MoTe₆V₂ in No. 187
functional: r²SCAN
magnetic moment: 0.2 μ_B/atom

CrNbO₆Sr₂ in No. 12, spins alternating (010) planes
functional: HSE06
magnetic moment: 0.0 μ_B/atom

FeO in P63/mmc
functional: PBEsol
remark: doubtful
magnetic moment: 2.0 μ_B/atom

Na₃O₄Pu in No. 69
functional: PBE0
magnetic moment: 0.4 μ_B/atom

Ag₂Cu₄Ni in No. 160
functional: optPBE-vdW
magnetic moment: 0.0 μ_B/atom

MgZnV2O6 in Amm2, spins 120° spiral
functional: PBEsol
magnetic moment: 0.0 μ_B/atom

NiO₃Sc in No. 161
functional: LDA
magnetic moment: 0.1 μ_B/atom

CoMg₅Ni₂O₈ in No. 123
functional: r²SCAN
remark: not the ground state
magnetic moment: 0.4 μ_B/atom

TiVS2Se2 in P-3m1, on the lattice of HfVS2Se2
functional: HSE06
magnetic moment: 0.2 μ_B/atom

C8H32B6CrO2 in P21/c, at 1.5 GPa
functional: r2SCAN+SOC
remark: not the ground state; doubtful: the cells may be in different spin or electronic states, so their differences needn't come from the stated change
magnetic moment: 0.1 μ_B/atom

CrHg₅Ni₂O₈ in No. 123
functional: LDA
remark: doubtful: the run may have ended in a false, metastable or unconverged electronic or spin state
magnetic moment: 0.0 μ_B/atom

W2CoAg4Cu in P4/mmm, on the lattice of W2CoPt4Cu
functional: TM
magnetic moment: 0.6 μ_B/atom

FeSmSn in No. 129
functional: PBEsol
magnetic moment: 2.8 μ_B/atom

LaMnPtGe2 in I-4m2, -1% biaxial strain in the (001) plane
functional: HSE06
magnetic moment: 0.0 μ_B/atom

LaMnSbO6 in P312, +2% biaxial strain in the (0001) plane
functional: HSE06
magnetic moment: 0.3 μ_B/atom

Co₂Fe₄NiPd in No. 99
functional: LDA
magnetic moment: 1.9 μ_B/atom